At the DFT-HSE06 level, Pb4Ga4GeS12 [P-421c] (+2.4% biaxial strain in the (001) plane) shows a lowest q = 0 optical phonon frequency ν_opt (minus sign if imaginary) of 24.71 1/cm.
According to PET-OMat-S (machine-learned potential), La₂FeIn [P4/mmm, no. 123] (remark: doubtful: it relaxed to a cell whose proportions differ from the given one's by over 8%) has a lowest q = 0 optical phonon frequency ν_opt (minus sign if imaginary) of 46.24 1/cm.
According to rVV10, C₃H₆N₈ [P1̄, no. 2] (at 2 GPa) (remark: doubtful: the cell isn't fully relaxed) has a lowest q = 0 optical phonon frequency ν_opt (minus sign if imaginary) of 61.36 1/cm.
At the PET-OMat-S (machine-learned potential) level, Zr₂IrNi₃ [R3̄m, no. 166] shows a lowest q = 0 optical phonon frequency ν_opt (minus sign if imaginary) of 58.21 1/cm.